Crystal & Case & Theory & Remark & net growth per cycle (GPC) of Rh at 100 °C [atoms/nm²] & net growth per cycle (GPC) of Rh at 200 °C [atoms/nm²] & net growth per cycle (GPC) of Rh at 300 °C [atoms/nm²] & net growth per cycle (GPC) of Rh at 400 °C [atoms/nm²] \\
\hline
thermal ALD of Rh on Rh(100) using Rh(hfac)(CO)$_{2}$ followed by CH$_{3}$OH & doses: 10 Pa for 2 s then 100 Pa for 10 s, with 5 s purges, hfac: hexafluoroacetylacetonate & a mean-field microkinetic model on rev-vdW-DF2 (worse than guessing on published processes) & this model missed its lab check; the model has no sink for the precursor's carbon, so any that stays limits growth; no growth of Rh, with solid C favoured; that may be false, as this functional puts deposition too far uphill & 0.00 & 0.00 & 0.00 & 0.00 \\